Calculated properties

At the DFT (PBEsol) level, tetragonal NiTaO4 [I4_1md, tetragonal] shows a net spin moment of 0.17 μ_B/atom.
According to DFT (r2SCAN), a neutral Zn-on-Ni antisite (site 1 of 2) in TaNi6Zn [P-6m2] (24-atom cell, from the pure elements) has an energy of formation of 0.12 eV.
At the DFT (PBEsol) level, a tetragonal YbNi2Ge2(100) slab [I4/mmm, tetragonal] (film 4.0 angstroms in thickness) shows a work function of 4.15 eV.
At the DFT (r2SCAN) level, orthorhombic Ni7PdCu4Sn4 [Pmmm, orthorhombic] shows an average bond length from Ni to its 12 closest atoms of 2.659 Å.
According to r2SCAN+D3(BJ)-ATM+SOC, orthorhombic Nb4Cu3 [Cmmm, orthorhombic] has a density of electronic states g(E) within roughly 0.4 eV on either side of the Fermi level of 0.851 states/eV per atom.
According to HISS, the (100) surface of Sc5In2Al [I4/mmm] (6.7 Å film) has a density of electronic states g(E) within roughly 0.2 eV on either side of the Fermi level of 0.894 states/eV per atom.
According to r2SCAN+D3(BJ)-ATM, the point defect Va(P)^0 (site 3 of 6) in orthorhombic Ta3Nb5P8 [Amm2, orthorhombic] (relative to the pure elements, supercell of 32 atoms) has an energy of formation of 4.46 eV.
According to DFT (r2SCAN), the point defect Va(Pd)^0 (site 3 of 5) in tetragonal TaPd14Cu [P4/mmm, tetragonal] (32 atoms/cell) has a density of electronic states g(E) within roughly 0.4 eV on either side of the Fermi level of 0.976 states/eV per atom.